| crystal | case | functional | remark | result |
|---|---|---|---|---|
| atomic H adsorbed on Ir(111) precovered with 4.8 I per nm² | 1.03 nm² cell | rev-vdW-DF2 | this method missed its lab check on clean surfaces | formation energy referenced to gas-phase H2 -0.48 eV; ΔΔE_ads vs. clean surface (positive = weaker binding) 0.02 eV |
| CH3CHOH adsorbed on Mo(110) precovered with 10.7 CO per nm² | 1.12 nm² cell | r2SCAN+rVV10//rev-vdW-DF2 | the same calculation in rev-vdW-DF2 missed its lab check on clean surfaces; includes a transfer of charge that depends on the cell, and is probably overstated | formation energy w.r.t. CH4(g) + H2O(g) + H2(g) 1.86 eV |
| O adatom on Rh(111) precovered with 6.0 P atoms per nm² | A = 1.01 nm² | r2SCAN+rVV10//rev-vdW-DF2 | the same calculation in rev-vdW-DF2 missed its lab check on clean surfaces; the slab's lower magnetic state isn't used | formation energy with H2O(g) and H2(g) as reference states -0.03 eV; ΔΔE_ads vs. clean surface (positive = weaker binding) -0.20 eV |
| Cu interstitial near the SiO2/Si(001) interface (model 2) | 2.7 Å into the Si from interface 1, bonded to 1 O + 6 Si at charge +1, bonded to 1 O + 1 Si at charge -1, Fermi level at the VBM of Si, against fcc Cu | DFT (r2SCAN) | one site in one model; includes a wider rearrangement of the stack; its depth differs with its charge; not checked against measurements | E_form(q = -1) 2.45 eV |
| Si on C's site near the interface of nitrided SiO2 on the polar faces of 4H-SiC | 3.1 Å into the 4H-SiC from interface 2, the C face, (000-1), of 4H-SiC against nitrided SiO2, at a site bonded to 4 Si, Fermi level at the VBM of 4H-SiC, against Si and graphite | hybrid DFT (HSE06) | one site in one model; not converged with the cell's size; a broken-symmetry spin state; not checked against measurements | E_form(q = +2) 2.75 eV |
| interstitial H near the interface of SiO2 on relaxed Si0.25Ge0.75(001) | 8.7 Å into the Si0.25Ge0.75 from interface 1, bonded to 1 Ge + 1 Si at charge +1, bonded to 1 Si at charge -1, Fermi level at the VBM of Si0.25Ge0.75, against H2 molecules | HISS | one site in one model; not checked against measurements | E_form(q = 0) 1.85 eV |
| near-interface Sn_In in an a-HfO2/a-In3GaZn2O8 stack | 6.3 Å into the amorphous In3GaZn2O8 from interface 2, at a site bonded to 5 O, Fermi level at the VBM of amorphous In3GaZn2O8, against grey Sn and tetragonal In | DFT (r2SCAN) | one site in one model; not checked against measurements | E_form(q = +1) -1.12 eV |
| CCCC(C)O on θ-CuAl2(101), Al/Cu termination | - | r2SCAN+rVV10//rev-vdW-DF2 | the same calculation in rev-vdW-DF2 missed its lab check | formation energy w.r.t. CH4(g) + H2O(g) + H2(g) 9.83 eV |
| Si vacancy near the interface of coherently strained Si0.5Ge0.5 on a Si(001) substrate | 7.5 Å into the Si from interface 1, at a site bonded to 4 Si, Fermi level at the VBM of Si0.5Ge0.5, against Si | hybrid DFT (HSE06) | one site in one model; not checked against measurements | E_form(q = +2) 4.96 eV; E_form(q = +1) 4.54 eV; E_form(q = 0) 4.19 eV; E_form(q = -1) 4.41 eV; E_form(q = -2) 4.78 eV |